First-principles data

Formula & Functional & Remark & Distance to the nearest C atom (at its lowest site) [Å] & Height above the clean surface's outermost atom (at its lowest site) [Å] & Bader charge (at its lowest site) [e] & Magnitude of its Hirshfeld spin moment (at its lowest site) [μB] \\
\hline
lone molybdenum adatom on the graphene surface & r2SCAN+rVV10 & functionals disagree on its spin & 2.53 & 2.59 & 0.24 & 5.38 \\